Computed values

formula, case, method, remark, isotropic ²⁷Al hyperfine coupling a [MHz], axial ²⁷Al hyperfine coupling b (A∥ = a + 2b) [MHz]
α-Al2O3, "O interstitial, charge +1, spin 1/2, about C1 symmetry, nucleus: Al with 6 O at 1.81 to 1.98 Å, 2.44 Å from the atom with the most spin", r²SCAN on HSE06 geometries, the isotropic part lacks core polarization, 5.49, 1.54